Simulation summary

The reaction HfCp2Me2 → C12H15Hf* + H* (by C-H scission; HfCp2Me2 = bis(cyclopentadienyl)dimethylhafnium) on W (110), bare (supercell area of 1.13 nm²) was studied in rev-vdW-DF2//r2SCAN+rVV10 (remark: r2SCAN+rVV10 missed its lab check on barriers; a higher saddle may lie on the way; a lower path may exist), where its E_TS relative to the separated reactants equals -1.23 eV.
Within r2SCAN+rVV10, the reaction Ta(NMe2)5 → Ta(NMe2)4* + NMe2* (Ta(NMe2)5 = pentakis(dimethylamido)tantalum) at a full inhibitor layer of acetic acid (bound by AcOH → C2H3O2* + ½ H2; 6.7 per nm²) on Cu (111), bare (supercell area of 1.48 nm²) (remark: not checked against measurements; a surface atom is drawn up, over an unknown barrier; from a constrained structure, not a true saddle; the inhibitors move aside, over an unknown barrier) is found to have an E_TS relative to the separated reactants of 2.13 eV, a ΔE‡ (from the adsorbed state) of 2.73 eV and an inhibitor-induced shift in transition-state energy (inhibited minus uninhibited surface, each at its best site) of 2.23 eV.
The reaction Ru(tmm)(CO)3 → Ru(tmm)(CO)2* + CO (Ru(tmm)(CO)3 = tricarbonyl(trimethylenemethane)ruthenium) at a full inhibitor layer of tris(dimethylamino)(methyl)silane (bound by SiMe(NMe2)3 + H* → SiC5H15N2* + C2H7N; 1.4 per nm²), less one molecule per cell, on a-SiO2 (4.1 OH/nm²) (supercell area of 1.45 nm²) was studied in HSE06-D3(BJ)//r2SCAN+rVV10 (remark: not checked against measurements; an unconfirmed saddle; one patch of a glass that a learned potential made; the slab has a lower form), where its E_TS relative to the separated reactants equals 1.06 eV, its ΔE‡ (from the adsorbed state) equals 1.91 eV and its inhibitor-induced shift in transition-state energy (inhibited minus uninhibited surface, each at its best site) equals 0.12 eV.
The reaction MoOCl4 → MoCl4* + O* on Mo (110), bare (supercell area of 1.12 nm²) was studied in rev-vdW-DF2//r2SCAN+rVV10 (remark: r2SCAN+rVV10 missed its lab check on barriers; a higher saddle may lie on the way; a structure isn't fully relaxed; an unconfirmed saddle), where its E_TS relative to the separated reactants equals -5.66 eV.
Within r2SCAN+rVV10, the reaction O-H* + MoO2Cl2 → O-MoO2Cl* + HCl at a full inhibitor layer of hexamethyldisilazane (bound by SiMe3(NHSiMe3) + H* → SiC3H9* + SiC3H11N; 2.7 per nm²) on a-Al2O3 (7.2 OH/nm²) (supercell area of 1.11 nm²) (remark: not checked against measurements; from a constrained structure, not a true saddle; one patch of a glass that a learned potential made; the products lie above the transition state; the slab has a lower form) is found to have an E_TS relative to the separated reactants of -0.12 eV.
Within r2SCAN+rVV10, the reaction Ti-O + NH3 → Ti-NH2 + H-O of one molecule with one Ti-O bond in TiO2 in non-crystalline form (3 typical bonds, averaged) (remark: barely checked against measurements; a learned potential made the glass; probably about 0.2 eV too low, to judge by coupled cluster on molecules; the search is unsure in glasses with a metal; at some sites the attacked bond doesn't fully break) is found to have a transition state energy E_TS (referenced to the free gas and pristine glass) of 2.19 eV.
Within optB88-vdW//r2SCAN+rVV10, the reaction RuCp2 → C10H9Ru* + H* (by C-H scission, with the H going to the surface's N; RuCp2 = bis(cyclopentadienyl)ruthenium) at a full inhibitor layer of ethanol (bound by EtOH → C2H5O* + ½ H2; 6.7 per nm²), less one molecule per cell, on bare TiN(100) (1.78 nm² cell) (remark: not checked against measurements; a lower path may exist) is found to have an E_TS relative to the separated reactants of 1.71 eV and an inhibitor-induced shift in transition-state energy (inhibited minus uninhibited surface, each at its best site) of 1.40 eV.
The reaction [C5H7O2]* + Hf(NMe2)4 → NMe2* + [C5H7O2]Hf(NMe2)3* (Hf(NMe2)4 = tetrakis(dimethylamido)hafnium) at a full inhibitor layer of acetylacetone (enol) (bound by Hacac + OH* → C5H7O2* + H2O; 3.3 per nm²), less one molecule per cell, on a-HfO2 (6.7 OH/nm²) (supercell area of 1.19 nm²) was studied in optB88-vdW//r2SCAN+rVV10 (remark: not checked against measurements; from a constrained structure, not a true saddle; one patch of a glass that a learned potential made; the constraint may raise the top), where its E_TS relative to the separated reactants equals 0.98 eV and its ΔE‡ (from the adsorbed state) equals 1.97 eV.